DFT results

Task: estimate the r2SCAN result for ZrTa₅B₆ (C2/m, #12).
Answer: distance from tantalum to the closest atom in its first coordination shell 2.271 angstrom and longest center-to-vertex distance in the Ta coordination polyhedron 2.335 angstrom

Task: estimate the AM05 result for Mg₄CrSTe₄ (I4̄, #82).
Answer: computed bandgap 0.00 eV

Task: estimate the r2SCAN+D3(BJ) result for TaNb₅C₃Te₆ (Cm, #8) (with the lattice vectors of TaNb₅C₃Se₆).
Answer: DOS within ~0.4 eV of EF 0.275 states/eV per atom and Poisson's ratio (Hill) 0.287

Q: What does r2SCAN give for In2Bi3Sb (P-6m2) (-4.5% uniaxial strain along [0001]) (remark: doubtful: the k-mesh, or the interpolation on it, may be too coarse)?
A: The average lateral strain is 0.643 %.

Task: estimate the r2SCAN result for PbSnTe₂ (P4/mmm, #123) (biaxial ε∥ = -2.25%, (001) plane).
Answer: total energy per atom referenced to zero strain 14.95 meV atom⁻¹ and half-trace of the in-plane stress tensor (compression negative) -3.250 GPa

Q: What does HSE06 give for Cu₈SnGe (P422, #89) (uniaxial strain ε = -0.5% along [110])?
A: The DOS within ~0.2 eV of EF is 0.168 states/eV per atom, the total energy per atom referenced to zero strain is 0.157 meV atom⁻¹ and the stress along the uniaxial loading direction (positive for tension) is -0.532 GPa.

Q: What does r2SCAN give for YCu₂Sn₂ (P4/nmm, #129) (biaxial ε∥ = -2%, (001) plane) (remark: doubtful)?
A: The total energy per atom referenced to zero strain is 6.861 meV atom⁻¹.

Q: What does r2SCAN give for Pb₂BiTaO₆ (P4/mmm, #123) (4 GPa)?
A: The volumetric strain is -2.932 %.

Q: What does r2SCAN give for Sc₂Al₆AsP₃ (Amm2, #38)?
A: The crystallographic density Dx is 3.213 g/cm3, the average nearest-neighbor distance is 2.537 angstrom, the unit cell dimension a is 5.402 angstrom, the b lattice parameter is 5.402 angstrom, the lattice parameter c is 14.87 angstrom and the average Al-site bond length (first coordination sphere) is 2.856 angstrom.

Task: estimate the SevenNet-l3i5 (machine-learned potential) result for Ba₂CoNi₃P₈ (P4̄m2, #115) (remark: without LO-TO splitting).
Answer: ω_max(Γ) 437 1/cm

Q: What does HSEsol give for PtPd2Se6 (C2/m)?
A: The computed bandgap is 0.00 eV.

Q: What does r2SCAN give for Pb₂Cd₂SnSe₅ (P1̄, #2) (ordered P1̄ structure with 60% unlike-atom pairs)?
A: The computed bandgap is 0.30 eV.